Computed values

When In3Al3As4Sb2 (space group Cm) is calculated with DFT-PBEsol, the elastic Debye temperature is 262.8 K.
When HgTe6Zn5 (space group P3m1) is calculated with DFT-PBEsol, the elastic Debye temperature is 202.4 K.
When ordered HgS0.5Se0.5 (space group P3m1) is calculated with Stillinger-Weber (force field), the elastic Debye temperature is 182.8 K.
We ran DFT-PBEsol on AlNi2Y (space group P4/mmm) and found that its elastic Debye temperature is 339.9 K.
We ran DFT-PBEsol on BaIrNiAg (space group R3m) and found that its elastic Debye temperature is 199.5 K.
When AgBaZn2 (space group R3m) is calculated with DFT-PBEsol, the elastic Debye temperature is 178.8 K.
When GeHfZn2 (space group P4/mmm) is calculated with DFT-HSE06, the elastic Debye temperature is 324.6 K.
When Zn5S2SeTe2 (space group Cm) is calculated with DFT-PBEsol, the elastic Debye temperature is 273.3 K.
When AgNbMoAl (space group P4mm) is calculated with DFT-PBEsol, the elastic Debye temperature is 338.8 K.
We ran SevenNet-0 (machine-learned potential) on Ni3PdV8 (space group C2/m) and found that its elastic Debye temperature is 295.7 K.
We ran DFT-PBEsol on BeCd4S5 (space group I-4m2) and found that its elastic Debye temperature is 256.6 K.
When HfMgN4TiZn (space group P2/m) is calculated with PET-OMat-S (machine-learned potential), the elastic Debye temperature is 563.1 K.
We ran DFT-PBEsol on NiCuAs2 (space group P-3m1) and found that its elastic Debye temperature is 311.5 K.
When IrRuSnTi (space group I-4m2) is calculated with DFT-PBEsol, the elastic Debye temperature is 376.8 K.
We ran DFT-PBEsol on Cs2Te5 (space group C2/m) and found that its elastic Debye temperature is 124.4 K.
We ran DFT-PBEsol on HfO6TaY (space group P42nm) and found that its elastic Debye temperature is 479.4 K.
When Ta2V3 (space group Fmmm) is calculated with DFT-PBEsol, the elastic Debye temperature is 216.8 K.
We ran DFT-PBEsol on KNaS4Ta2 (space group P-3m1) and found that its elastic Debye temperature is 367.9 K.
We ran DFT-PBEsol on Si6TaV2 (space group C222) and found that its elastic Debye temperature is 680.3 K.
When AgCsK2O2 (space group I4/mmm) is calculated with DFT-PBEsol, the elastic Debye temperature is 188.5 K.
When ordered Sn0.5Ge3.5C (space group I-4m2) is calculated with DFT (LDA), the elastic Debye temperature is 360.9 K.
When N4Ti3W (space group Cmm2) is calculated with DFT-PBEsol, the elastic Debye temperature is 775.1 K.
We ran PET-OMat-S (machine-learned potential) on Al2AuCuO4 (space group P-6m2) (1 + 1 superlattice) and found that its elastic Debye temperature is 486.3 K.
We ran DFT-PBEsol on GaSnSrZn2 (space group Imm2) and found that its elastic Debye temperature is 274.2 K.
When Cl3H4NPb (space group R3) is calculated with DFT-PBEsol, the elastic Debye temperature is 180.6 K.
When B3InP3Sb (space group R3m) is calculated with DFT-PBEsol, the elastic Debye temperature is 429.0 K.
When Ag4CaHg2Sr5 (space group C2/m) is calculated with DFT-PBEsol, the elastic Debye temperature is 170.2 K.
When Hf2NbPt (space group Fm-3m) is calculated with DFT-PBEsol, the elastic Debye temperature is 274.9 K.
We ran DFT-PBEsol on MoRu7 (space group Fmm2) and found that its elastic Debye temperature is 568.4 K.
We ran HISS on KNaAsH (space group P3m1) and found that its elastic Debye temperature is 217.3 K.
When KNO2 (space group C2) is calculated with DFT-r2SCAN, the elastic Debye temperature is 215.5 K.
When MnTaV (space group Imma) is calculated with DFT-HSE06, the elastic Debye temperature is 429.0 K.